DFT results

- Al2Ta3Ti3C4 (P3m1): r2SCAN+rVV10+SOC density of states N(E) averaged over approximately E_F ± 0.4 eV 0.329 states/eV per atom
- NbZr2Mo3N6 (P3m1): DFT-PBE density of states N(E) averaged over approximately E_F ± 0.4 eV 0.587 states/eV per atom, spin polarization near E_F 0.81 %
- Rh2PdO4 (Fd-3m), in the CuRh2O4 lattice: DFT (LDA) (remark: doubtful) density of states N(E) averaged over approximately E_F ± 0.4 eV 0.800 states/eV per atom
- IrCo3Si8 (Cmmm), at p = 4 GPa: DFT (LDA) density of states N(E) averaged over approximately E_F ± 0.4 eV 0.341 states/eV per atom
- beta-Ag2Te: r2SCAN+D3(BJ) (remark: doubtful) density of states N(E) averaged over approximately E_F ± 0.4 eV 0.040 states/eV per atom
- HfTa3O8 (Pmmm), -4.5% uniaxial strain along [010], other dimensions held: DFT-PBEsol density of states N(E) averaged over approximately E_F ± 0.4 eV 0.381 states/eV per atom, strain-induced change in total energy 43.34 meV per atom, tension-positive uniaxial stress -27.30 GPa
- GeSi5C5Sn (Cm): DFT-PBEsol (remark: doubtful) density of states N(E) averaged over approximately E_F ± 0.4 eV 0.091 states/eV per atom
- MnP-type PtSi: revTPSS density of states N(E) averaged over approximately E_F ± 0.4 eV 0.248 states/eV per atom
- W2Re2S3Se5 (P3m1): DFT (LDA) density of states N(E) averaged over approximately E_F ± 0.4 eV 0.431 states/eV per atom
- SbB5N6 (Amm2): r2SCAN+rVV10 (remark: doubtful) density of states N(E) averaged over approximately E_F ± 0.4 eV 0.218 states/eV per atom
- PtFe2Ru (P4/mmm), uniaxial strain ε = +1.6% along [110]: WC density of states N(E) averaged over approximately E_F ± 0.4 eV 0.988 states/eV per atom, maximum site-projected spin moment 2.573 μ_B
- Ta6NbC7 (Immm), -1% biaxial strain in the (010) plane: DFT-PBEsol density of states N(E) averaged over approximately E_F ± 0.4 eV 0.311 states/eV per atom, strain-induced change in total energy 6.285 meV per atom, mean in-plane stress (negative in compression) -9.465 GPa
- CsCl-type ZnMn, (001) plane strained biaxially by +0.8%: RPBE density of states N(E) averaged over approximately E_F ± 0.4 eV 0.551 states/eV per atom, maximum site-projected spin moment 3.751 μ_B, strain-induced change in total energy -0.200 meV per atom, mean in-plane stress (negative in compression) 0.085 GPa [expt.: unstrained Mn0.50Zn0.50 (alloy, β1, CsCl type, Pm-3m): ordered moment = 3.4 μB (for Mn, canted, total Mn moment, neutron diffraction)]
- Hf2Ta3V2C7 (R3m), +2.4% biaxial strain in the (0001) plane: DFT-PBE density of states N(E) averaged over approximately E_F ± 0.4 eV 0.339 states/eV per atom
- Ni5Pt (Cmmm), NM calculation: DFT-PBEsol (remark: doubtful: the average over energy may be far from the value at the Fermi level itself, and can even change the other way) density of states N(E) averaged over approximately E_F ± 0.4 eV 2.057 states/eV per atom
- MoNb3Se8 (Pmm2), (010) plane strained biaxially by +1.5%: rev-vdW-DF2 (remark: doubtful: the k-mesh, or the interpolation on it, may be too coarse) density of states N(E) averaged over approximately E_F ± 0.4 eV 0.631 states/eV per atom
- Ir2Ag3LiO6 (C2/m), uniaxial strain ε = -1% along [010]: DFT-PBEsol density of states N(E) averaged over approximately E_F ± 0.4 eV 0.483 states/eV per atom, spin polarization near E_F -39.56 %, maximum site-projected spin moment 0.618 μ_B
- Ni2TeCS2 (P21), (001) plane strained biaxially by +0.5%: DFT-PBE density of states N(E) averaged over approximately E_F ± 0.4 eV 0.555 states/eV per atom, strain-induced change in total energy 0.304 meV per atom, mean in-plane stress (negative in compression) 0.690 GPa
- Rh2Ni3Al10 (P4/mmm): DFT-PBE density of states N(E) averaged over approximately E_F ± 0.4 eV 0.424 states/eV per atom
- AlZr6SiC4 (P-6m2): DFT (r2SCAN) density of states N(E) averaged over approximately E_F ± 0.4 eV 0.263 states/eV per atom
- ordered Ta0.5Nb0.5C (C2/m), in the TaWC2 lattice: DFT-PBEsol density of states N(E) averaged over approximately E_F ± 0.4 eV 0.325 states/eV per atom
- Si2CGe (Cm): DFT (r2SCAN) density of states N(E) averaged over approximately E_F ± 0.4 eV 0.162 states/eV per atom
- MnFeNi2 (Pmmm), +2% biaxial strain in the (001) plane, other dimensions held: LDA (VWN) density of states N(E) averaged over approximately E_F ± 0.4 eV 1.050 states/eV per atom, maximum site-projected spin moment 2.747 μ_B
- ordered Ta0.5Nb0.5N (P-6): DFT (r2SCAN) (remark: doubtful) density of states N(E) averaged over approximately E_F ± 0.4 eV 0.117 states/eV per atom
- Al7Cu3Co2Ru2 (P4mm): DFT-PBE density of states N(E) averaged over approximately E_F ± 0.4 eV 0.397 states/eV per atom, spin polarization near E_F 0.07 %, maximum site-projected spin moment 0.299 μ_B
- TaSiC2 (P3m1): AM05 (remark: doubtful) density of states N(E) averaged over approximately E_F ± 0.4 eV 0.188 states/eV per atom
- Nb4TiHf2N7 (Imm2): DFT-PBEsol density of states N(E) averaged over approximately E_F ± 0.4 eV 0.419 states/eV per atom
- VZr3Hf2N6 (P3m1): DFT (LDA) density of states N(E) averaged over approximately E_F ± 0.4 eV 0.391 states/eV per atom
- HfTaV2S8 (P2/m): DFT (r2SCAN) (remark: doubtful: the cells may be in different spin or electronic states, so their differences needn't come from the stated change) density of states N(E) averaged over approximately E_F ± 0.4 eV 0.341 states/eV per atom
- westerveldite (FeAs): DFT (LDA) density of states N(E) averaged over approximately E_F ± 0.4 eV 0.829 states/eV per atom, maximum site-projected spin moment 0.849 μ_B [expt.: ordered moment = 0.5 μB (MnP type, for Fe, double-helical spin order)]
- SnHfW2Te8 (C2/m): DFT (r2SCAN) density of states N(E) averaged over approximately E_F ± 0.4 eV 0.463 states/eV per atom
- ordered HfSe1.25Te0.75 (Cm), Cm chemical order, 46% hetero-pairs: RPBE density of states N(E) averaged over approximately E_F ± 0.4 eV 0.170 states/eV per atom